Simulation summary

Q: What does rMS-RPBEl give for the cadmium tin selenide CdSn4Se5 in I4/m, tetragonal (-0.75% (001) biaxial strain) (remark: doubtful: the cells may differ in a second way, such as a distortion that only some of them made, so their differences needn't come from the stated change)?
A: The strain energy is 1.007 meV per atom and the ⟨σ_∥⟩ (tension positive) is -0.921 GPa.

Task: estimate the rMS-RPBEl result for Ru2PdSi2 in P4/mbm.
Answer: density of states within about 0.2 eV of the Fermi energy 0.578 states/eV per atom